Simulation summary

We ran r²SCAN on the Ca4PtAu (001) surface (C2/c) (8.2 Å film) and found that its work function is 2.91 eV.

We ran GGA-PBEsol on the Ba3Ag4Sn2 (010) surface (C2/m) (9.6 Å film) and found that its work function is 3.28 eV.

We ran GGA-PBEsol on a slab cut parallel to the (110) plane of Ti2NbRu3 (about 9 Å thick ({110} on the underlying cubic axes), with Co for the outermost Ru) and found that its work function is 4.21 eV.

When the Ag2Cu2In (10-11) surface (R-3m) (10.0 Å film) is calculated with DFT-LDA, the work function is 4.38 eV.